Calculated properties

formula; space group; case; functional; result
hexagonal La2O3; P-3m1; Si on La's site next to Y on La's site, charge +1, C1 but nearly Cs symmetry, local vibrational mode: the 2nd highest of 4; r2SCAN; "share of the mode's kinetic energy (on the defect's Si) 0.47; share of the mode's kinetic energy (on an O 1.66 Å from the defect's Si, the higher in share of 2 such) 0.26; share of the mode's kinetic energy (on an O 1.66 Å from the defect's Si, the lower in share of 2 such) 0.24; angle of the motion from the c axis (for the defect's Si) 83 degrees"
magnesium monoxide (MgO); -; B_{Mg}-F_{O} pair, charge 0, Cs symmetry, local vibrational mode: the 2nd highest of 2, an asymmetric O-B-O stretch; r2SCAN; "share of the mode's kinetic energy (on the defect's B) 0.51; share of the mode's kinetic energy (on an O 1.47 Å from the defect's B, the higher in share of 2 such) 0.16; share of the mode's kinetic energy (on an O 1.47 Å from the defect's B, the lower in share of 2 such) 0.15; share of the mode's kinetic energy (on a Mg 2.30 Å from the defect's B) 0.02; angle of the motion from a ⟨110⟩ direction (for the defect's B) 2 degrees"